Formula; System; Theory; Remark; ²⁹Si isotropic hyperfine coupling constant [MHz]; b(²⁹Si) (A∥ = a + 2b) [MHz]
c-Si; defect pair of substitutional Au and interstitial H (Au_{Si}–H_{i}), charge +1, spin 1/2, about C1 symmetry, nucleus: Si with 4 Si at 2.34 to 2.36 Å, 6.05 Å from the atom with the most spin; r2SCAN on HSE06 geometries; the isotropic part lacks core polarization; -18.8; -4.70